DFT results

H-passivated Ge(100)-(2×1), one H per dimer atom, with 18.8 O per nm² adsorbed, 1.28 nm² slab cell; r2SCAN+rVV10 (remark: a rebuilt layer, which a real surface needn't reach; from a provisional projection); pre-modification mean ICOHP of the Ge-Ge back bonds that survive, at surface Ge that becomes bonded to 2 added O: -5.11 eV; post-modification mean ICOHP of surviving Ge-Ge back bonds at surface Ge bonded to 2 added O: -5.33 eV